According to r²SCAN, HfAg3 [P4/nmm] has a mean density of states in a window of roughly ±0.2 eV centred on E_F of 0.407 states/eV per atom.
According to r²SCAN, orthorhombic CrFeIr2 [Pmmm] (+1% biaxial strain in the (001) plane) has a mean density of states in a window of roughly ±0.2 eV centred on E_F of 0.872 states/eV per atom, a mean magnitude of the group velocity on the Fermi surface of 3.595 10⁵ m/s, a spin polarisation of the electronic states near the Fermi level of 1.11 % and a largest on-site spin moment of 3.272 μ_B.
At the v2-sregTM level, rhombohedral GaAl3PSb3 [R3m] shows a mean density of states in a window of roughly ±0.2 eV centred on E_F of 0.033 states/eV per atom.
According to r²SCAN, hexagonal Ba2CoNiSb2 [P-6m2] has a mean density of states in a window of roughly ±0.2 eV centred on E_F of 0.968 states/eV per atom, a spin polarisation of the electronic states near the Fermi level of -67.34 % and a largest on-site spin moment of 2.020 μ_B.
According to HSE06, tetragonal HfPdCu [I4mm] (-1.5% biaxial strain in the (110) plane) has a mean density of states in a window of roughly ±0.2 eV centred on E_F of 0.280 states/eV per atom, a mean magnitude of the group velocity on the Fermi surface of 6.613 10⁵ m/s, a strain energy of 8.327 meV atom⁻¹ and an average in-plane normal stress (+ tensile, − compressive) of -5.772 GPa.
At the WC level, tetragonal VMo2 [I4/mmm] shows a mean density of states in a window of roughly ±0.2 eV centred on E_F of 0.524 states/eV per atom and a mean magnitude of the group velocity on the Fermi surface of 6.665 10⁵ m/s.
According to MS0, monoclinic Ti5Mg2 [C2/m] (+2.25% uniaxial strain along [010], other dimensions held) has a mean density of states in a window of roughly ±0.2 eV centred on E_F of 1.271 states/eV per atom.
At the r²SCAN level, Fe2Ir2Pd3 [R3m] (on the lattice of Fe2Co2Pd3) shows a mean density of states in a window of roughly ±0.2 eV centred on E_F of 0.943 states/eV per atom, a spin polarisation of the electronic states near the Fermi level of 0.76 % and a largest on-site spin moment of 3.223 μ_B.
According to r2SCAN+SOC, tetragonal V5Ru3 [P4/mmm] (+2.25% biaxial strain in the (001) plane) has a mean density of states in a window of roughly ±0.2 eV centred on E_F of 1.094 states/eV per atom, a strain energy of 18.57 meV atom⁻¹ and an average in-plane normal stress (+ tensile, − compressive) of 9.893 GPa.
According to LDA, monoclinic In3PbBi [P21/m] (remark: doubtful) has a mean density of states in a window of roughly ±0.2 eV centred on E_F of 0.426 states/eV per atom.
According to GGA-PBEsol, tetragonal Co2ZrSi2 [I4/mmm] has a mean density of states in a window of roughly ±0.2 eV centred on E_F of 0.506 states/eV per atom, a Hill-averaged shear modulus G_H of 119.0 GPa, a polycrystalline Young's modulus (Hill) of 298.0 GPa, a second-order elastic constant C11 of 332.1 GPa, a second-order elastic constant C12 of 131.8 GPa and a second-order elastic constant C13 of 131.9 GPa.
According to r²SCAN, Sc4RhAu2Ga [R-3m] (at 3 GPa) has a mean density of states in a window of roughly ±0.2 eV centred on E_F of 0.580 states/eV per atom.
According to HSE06, Gd4PtHg2Ga [Pmmm] (-2.25% uniaxial strain along [010]) has a mean density of states in a window of roughly ±0.2 eV centred on E_F of 0.581 states/eV per atom, a spin polarisation of the electronic states near the Fermi level of 28.92 %, a largest on-site spin moment of 7.188 μ_B, a strain energy of 2.066 meV atom⁻¹ and a σ (uniaxial, tension positive) of -0.776 GPa.
According to r²SCAN, tetragonal BaAg2Ge2 [I4/mmm] (+2.4% uniaxial strain along [100]) has a mean density of states in a window of roughly ±0.2 eV centred on E_F of 0.364 states/eV per atom, a strain energy of 3.210 meV atom⁻¹ and a σ (uniaxial, tension positive) of 1.988 GPa.
At the LAK level, tetragonal Ni2CdZn2Se5 [I-4m2] shows a mean density of states in a window of roughly ±0.2 eV centred on E_F of 0.539 states/eV per atom.
According to mBEEF, MgSc2Ir [P4/mmm] has a mean density of states in a window of roughly ±0.2 eV centred on E_F of 0.543 states/eV per atom and a mean magnitude of the group velocity on the Fermi surface of 4.211 10⁵ m/s.